With r2SCAN, we obtain for LaMn₂Si₂ in I4/mmm a net spin moment of 0.00 μB/atom. Measurements on it find a saturation moment per atom of 0.616 μB (ThCr2Si2 type, powder, 4.2 K, at 20 kOe, Faraday method).
With r2SCAN, we obtain for SrTcO₃ in Pnma a net spin moment of 0.00 μB/atom.
With r2SCAN, we obtain for Mn2Ni3Ge in I4/mmm a net spin moment of 1.56 μB/atom.
With PBE, we obtain for Co₅Si₂ in R-3m a net spin moment of 0.83 μB/atom.
With r2SCAN, we obtain for KCaBi in P4/nmm a net spin moment of 0.00 μB/atom.
With r2SCAN, we obtain for TiFeCo₂ in Fm-3m a net spin moment of 1.43 μB/atom.
Calculations on NaMn2GaO4 in I-4 with r2SCAN yield a net spin moment of 0.00 μB/atom.
Calculations on BaFeO₂F in P4/mmm with r2SCAN yield a net spin moment of 0.00 μB/atom.